Calculated properties

When bismuth on the manganese site in Yb2MnSe4 in I41/amd, #141 (1 out of 4) is calculated with PBEsol (remark: doubtful), the electronic density of states near the Fermi level (within about 0.4 eV) is 2.647 states/eV per atom, the near-EF spin polarization is 60.53 % and the net spin magnetization integrated over the cell is 8.176 Bohr magnetons. When P substituting for Si (site 2 of 6) in GeSi3C3Sn in P3m1 (16.7% P) is calculated with LDA, the electronic density of states near the Fermi level (within about 0.4 eV) is 0.155 states/eV per atom. When cobalt on the aluminum site in FeSi-type PtAl (1 out of 16) is calculated with r²SCAN, the electronic density of states near the Fermi level (within about 0.4 eV) is 0.273 states/eV per atom, the near-EF spin polarization is 4.52 %, the net spin magnetization integrated over the cell is 2.401 Bohr magnetons and the highest spin moment of any atom is 2.235 Bohr magnetons. When rubidium on the barium site (12-fold site) in Ba8Sr6Ir in R-3, #148 (1 out of 16) is calculated with PBEsol, the electronic density of states near the Fermi level (within about 0.4 eV) is 1.254 states/eV per atom. We ran LDA on strontium on the zirconium site in Co2ZrSi2 in I4/mmm, #139 (1 out of 5) and found that its electronic density of states near the Fermi level (within about 0.4 eV) is 0.615 states/eV per atom. We ran PBEsol on Nb2W8Mo in C2/m, #12 and found that its electronic density of states near the Fermi level (within about 0.4 eV) is 0.427 states/eV per atom, its arithmetic mean of the Voigt and Reuss shear moduli is 134.3 GPa, its Young's modulus (Voigt–Reuss–Hill average) is 349.2 GPa, its νH is 0.300, its longitudinal wave velocity of the polycrystalline aggregate is 5.321 km s⁻¹ and its S-wave velocity of the polycrystalline material is 2.844 km s⁻¹. We ran HSE06 on Ti2CoIrGe2 in Pmc21, #26 and found that its electronic density of states near the Fermi level (within about 0.4 eV) is 0.501 states/eV per atom and its mixing energy relative to TiIrGe and TiCoGe in the Pnma structure is 4.976 meV atom⁻¹. We ran v2-sregTM on CuAl2O4 in Fd-3m, #227 and found that its electronic density of states near the Fermi level (within about 0.4 eV) is 0.439 states/eV per atom, its near-EF spin polarization is -90.33 % and its highest spin moment of any atom is 0.663 Bohr magnetons. We ran r²SCAN on Cl substituting for P in Y8GeP3Se4 in R-3m (1 in 6) and found that its electronic density of states near the Fermi level (within about 0.4 eV) is 0.325 states/eV per atom. We ran r²SCAN on Sc3As2S in C2/c, #15 and found that its electronic density of states near the Fermi level (within about 0.4 eV) is 0.319 states/eV per atom. We ran PBEsol on a neutral niobium antisite on the hafnium site (site 1 of 2) in HfNbN2 in P-6m2, #187 (supercell of 48 atoms) and found that its electronic density of states near the Fermi level (within about 0.4 eV) is 0.304 states/eV per atom. We ran r²SCAN on ScNbP in Pnma and found that its electronic density of states near the Fermi level (within about 0.4 eV) is 0.445 states/eV per atom. When arsenic on the aluminum site (next to 6 Al and 8 Ru) in Ru2Al3 in I4/mmm, #139 (x_As = 3.7%) is calculated with r²SCAN, the electronic density of states near the Fermi level (within about 0.4 eV) is 0.252 states/eV per atom. When Y3SnC in Pm-3m is calculated with AM05, the electronic density of states near the Fermi level (within about 0.4 eV) is 0.432 states/eV per atom. We ran LDA on chlorine on the oxygen site (site 3 of 3) in LaO2 in P-1, #2 (1 out of 18) and found that its electronic density of states near the Fermi level (within about 0.4 eV) is 0.580 states/eV per atom. When neutral interstitial selenium in In3SbSe2 in I4/mmm, #139 (supercell of 30 atoms) is calculated with r²SCAN+SOC, the electronic density of states near the Fermi level (within about 0.4 eV) is 0.302 states/eV per atom.